When B₄SbAs₃ (P-43m, no. 215) is calculated with PET-MAD-S 1.6 (machine-learned potential), the energy of mixing ΔE_mix (reference states: BAs and BSb, both in space group F-43m) is 46.33 meV per atom.